DFT results

Hf2Ac2O7 [Fd-3m] by HSE06 hybrid DFT → calculated band-gap energy 5.94 eV
HgZn3O4 [Pmn21] by r2SCAN meta-GGA → average volume per atom 13.1 Å3/atom
MnZr10Sb5 [I422] by r2SCAN meta-GGA → contribution of {001} to the surface area of the equilibrium crystal shape (ECS) 4 %
Cs5BC5 [C2221], no spin by r²SCAN+rVV10 → mass per unit volume 2.46 g/cm³, cohesive energy 4.49 eV atom⁻¹, density of states at the Fermi energy 0.488 per eV per atom
CaInOHS2 [R-3m] by an optimally tuned hybrid (PBE-based) → optimally tuned α_SR 24.9 %, Wannier function spread (tuning orbital) 2.59 Å²
cubic yttrium(III) oxide by a fit to the RPA's screening (on r²SCAN's bands) → screening parameter 1.38 Å⁻¹
Be7Zn7AgTlS16 [Cm] by r²SCANh → enthalpy of formation -0.95 eV atom⁻¹
Ba2ThSb2O [Immm] by r²SCAN+rVV10 → enthalpy of formation -1.80 eV atom⁻¹
In5Pd6Mg [Cmmm] by r2SCAN meta-GGA → average volume per atom 17.2 Å3/atom
AuMo2N (0001) surface [P-3m1] by r2SCAN meta-GGA → E_surf 0.92 J m-2
BeW4B4 (151) surface [Cmcm] by DFT (PBEsol) → vacuum work function 4.87 eV
Ba2PdCu [R3m], neutral Cu vacancy by r²SCAN+rVV10 → total magnetic moment change ΔM upon vacancy formation 0.14 μ_B
Be2CuPt [Fm-3m] by MS2 → mass per unit volume 11.03 g/cm³, density of states at the Fermi energy 0.30 per eV per atom
Pt10As3Te17 [P1] by r2SCAN meta-GGA → average volume per atom 25.0 Å3/atom
Zn3PtYSr2K [P3m1] by r2SCAN meta-GGA → enthalpy of formation -0.47 eV atom⁻¹
TiMo2Au [P42/mmc], (100) surface by r2SCAN meta-GGA → E_surf 2.48 J m-2